Simulation summary

HSE predicts that P on Si's site next to a vacancy of Hf in HfSiO4 (I41/amd) (charge 0, spin 1/2, about C1 symmetry, nucleus: Si with 4 O at 1.61 to 1.70 Å, 1.7 Å from the atom with the most spin) (remark: this charge is never the stable one; the isotropic part lacks core polarization) has an isotropic ²⁹Si hyperfine coupling a of 32.9 MHz and an axial ²⁹Si hyperfine coupling b (A∥ = a + 2b) of -0.99 MHz.